Calculated properties

rhombohedral CsIO3 (cesium iodate) [R3m] was studied in r²SCAN, where its formation energy equals -1.05 eV per atom. As measured, CsIO3 (phase not stated) has a formation enthalpy of -525.9 kJ/mol (298 K).